| Formula | Case | Theory | Remark | Result |
|---|---|---|---|---|
| a-HfO2 (6.7 OH/nm²) | reaction O-H* + HfCp(NMe2)3 → O-Hf(C5H5)(NMe2)2* + HNMe2 (HfCp(NMe2)3 = (cyclopentadienyl)tris(dimethylamido)hafnium) at a full inhibitor layer of butanoic acid (bound by nPrCOOH + OH* → C4H7O2* + H2O; 5.0 per nm²), 1.19 nm² cell, gas at 10 Pa | transition-state theory on HSE06-D3(BJ)//r2SCAN+rVV10 | not checked against measurements; from a constrained structure, not a true saddle; one patch of a glass that a learned potential made; with estimated vibrations | log10 of the rate constant of the reaction from the adsorbed state in s⁻¹ (250 °C) -77.6 |
| bare TiN(100) | reaction RuO4 → RuO4* (between the inhibitors) at a full inhibitor layer of benzotriazole (bound by benzotriazole → C6H4N3* + ½ H2; 5.0 per nm²), 1.78 nm² cell, gas at 10 Pa | transition-state theory on optB88-vdW//r2SCAN+rVV10 | not checked against measurements; from a constrained structure, not a true saddle; the adsorbed precursor is ionized, so this holds only at about one per cell; the top may be a constrained point on the way into the layer; with estimated vibrations | log10 of the rate constant of the reaction from the adsorbed state in s⁻¹ (250 °C) -19.1 |
| a-MoO3 with 4.1 OH/nm² (Mo native oxide model) | reaction [C4H9O3P]H* + MoO2Cl2 → [C4H9O3P]MoO2Cl* + HCl at a full inhibitor layer of butylphosphonic acid (bound by BuPO3H2 + OH* → PC4H10O3* + H2O; 3.4 per nm²), less one molecule per cell,, 1.46 nm² cell, gas at 10 Pa | transition-state theory on rev-vdW-DF2//r2SCAN+rVV10 | not checked against measurements; a structure isn't fully relaxed; from a constrained structure, not a true saddle; one patch of a glass that a learned potential made; the reference layer relaxed to a lower form; with estimated vibrations | log10 of the rate constant of the reaction from the adsorbed state in s⁻¹ (400 °C) 7.7 |
| amorphous Si3N4 with surface densities of 4.3 NH2 and 4.3 NH per nm² | reaction [C4H10N]H* + Ru(EtCp)2 → [C4H10N]Ru(EtCp)* + EtCpH (Ru(EtCp)2 = bis(ethylcyclopentadienyl)ruthenium) at a full inhibitor layer of butylamine (bound by BuNH2 → C4H11N*; 1.7 per nm²), 1.16 nm² cell, gas at 10 Pa | transition-state theory on rev-vdW-DF2//r2SCAN+rVV10 | not checked against measurements; a spectator ligand has slipped on or left its metal; an unconfirmed saddle; its edge-sharing tetrahedra may be unusually reactive; one patch of a glass that a learned potential made; other bonds change too; the slab has a lower form; with estimated vibrations | log10 of the rate constant of the reaction from the adsorbed state in s⁻¹ (250 °C) -18.0 |
| H/Si(110) (1 H on each first-layer Si) | reaction Si-H* + PH2(tBu) → Si-PH2* + isobutane (PH2(tBu) = (tert-butyl)phosphine), 1.25 nm² cell, gas at 10 Pa | transition-state theory on rev-vdW-DF2//r2SCAN+rVV10 | this method missed its lab check on sticking probabilities; from a constrained structure, not a true saddle; with estimated vibrations | log10 of the rate constant of the reaction from the adsorbed state in s⁻¹ (250 °C) -19.7 |
| a-Ta2O5 (4.7 OH/nm²) | reaction BuPO3H2 → O2P(OH)Bu* + H* (by O-H scission; BuPO3H2 = butylphosphonic acid), 1.27 nm² cell, gas at 10 Pa | transition-state theory on ωB97M-V//r2SCAN+rVV10 | r2SCAN+rVV10 missed its lab check on sticking probabilities; one patch of a glass that a learned potential made; the slab has a lower form; with estimated vibrations | log10 of the rate constant of the reaction from the adsorbed state in s⁻¹ (250 °C) 10.4 |
| bare Mo(110) | reaction [C4H7O]* + Mo(PhEt)2 → [C4H7O]Mo(PhEt)* + PhEt (Mo(PhEt)2 = bis(ethylbenzene)molybdenum) at a full inhibitor layer of butanal (bound by butanal → C4H7O* + ½ H2; 5.9 per nm²), 1.54 nm² cell, gas at 10 Pa | transition-state theory on rev-vdW-DF2//r2SCAN+rVV10 | not checked against measurements; a higher saddle may lie on the way; from a constrained structure, not a true saddle; the true top may be higher; with estimated vibrations | log10 of the rate constant of the reaction from the adsorbed state in s⁻¹ (250 °C) -18.7 |
| a-SiO2 (4.1 OH/nm²) | reaction [C5H7O2]* + MoO2Cl2 → Cl* + [C5H7O2]MoO2Cl* at a full inhibitor layer of acetylacetone (enol) (bound by Hacac → C5H7O2* + H*; 0.7 per nm²), 1.45 nm² cell, gas at 10 Pa | transition-state theory on rev-vdW-DF2//r2SCAN+rVV10 | not checked against measurements; one patch of a glass that a learned potential made; the slab has a lower form; with estimated vibrations | log10 of the rate constant of the reaction from the adsorbed state in s⁻¹ (400 °C) 1.6 |
| hydroxylated monoclinic ZrO2(-111), with 4.5 bridging OH per nm² | reaction Zr(NMe2)4 → Zr(NMe2)3* + NMe2* (Zr(NMe2)4 = tetrakis(dimethylamido)zirconium) at a full inhibitor layer of (dimethylamino)trimethylsilane (bound by SiMe3(NMe2) + H* → SiC3H9* + C2H7N; 3.0 per nm²), less one molecule per cell,, 1.33 nm² cell, gas at 10 Pa | transition-state theory on ωB97M-V//r2SCAN+rVV10 | not checked against measurements; from a constrained structure, not a true saddle; other bonds change too; with estimated vibrations | log10 of the rate constant of the reaction from the adsorbed state in s⁻¹ (250 °C) 0.9 |
| a-Al2O3 (7.2 OH/nm²) | reaction PH3 → PH2* + H*, 1.11 nm² cell, gas at 10 Pa | transition-state theory on HSE06-D3(BJ)//r2SCAN+rVV10 | r2SCAN+rVV10 missed its lab check on sticking probabilities; includes a surface proton's move; one patch of a glass that a learned potential made; the slab has a lower form; with estimated vibrations | log10 of the rate constant of the reaction from the adsorbed state in s⁻¹ (250 °C) -10.6 |
| bare Ru(0001) | reaction AcOH → C2H3O2* + H* (by C-H scission; AcOH = acetic acid), 1.01 nm² cell, gas at 10 Pa | transition-state theory on rev-vdW-DF2//r2SCAN+rVV10 | this method missed its lab check on sticking probabilities | log10 of the rate constant of the reaction from the adsorbed state in s⁻¹ (250 °C) 7.5 |
| AlN(0001) with a mixed 3:1 NH2:NH3 termination, one group on every top Al atom | reaction NH2* + AcOH → OAc* + NH3 (AcOH = acetic acid), 1.00 nm² cell, gas at 10 Pa | transition-state theory on optB88-vdW//r2SCAN+rVV10 | r2SCAN+rVV10 missed its lab check on sticking probabilities; a lower path may exist; the polar slab has an unscreened field; with estimated vibrations | log10 of the rate constant of the reaction from the adsorbed state in s⁻¹ (250 °C) -15.6 |
| (2×1)-reconstructed Si0.5Ge0.5(100) with each dimer atom capped by one H | reaction Si-H* + Hf(NMe2)4 → Si-Hf(NMe2)3* + HNMe2 (Hf(NMe2)4 = tetrakis(dimethylamido)hafnium), 1.22 nm² cell, gas at 10 Pa | transition-state theory on rev-vdW-DF2//r2SCAN+rVV10 | this method missed its lab check on sticking probabilities; a lower path may exist; one random arrangement of the alloy; with estimated vibrations | log10 of the rate constant of the reaction from the adsorbed state in s⁻¹ (250 °C) 7.7 |
| clean (110) facet of W | reaction Hf(NMe2)4 → Hf(NMe2)3* + NMe2* (Hf(NMe2)4 = tetrakis(dimethylamido)hafnium) at a full inhibitor layer of butanethiol (bound by BuSH → C4H9* + S* + ½ H2; 2.7 per nm²), less one molecule per cell,, 1.48 nm² cell, gas at 10 Pa | transition-state theory on optB88-vdW//r2SCAN+rVV10 | not checked against measurements; with estimated vibrations | log10 of the rate constant of the reaction from the adsorbed state in s⁻¹ (250 °C) 5.5 |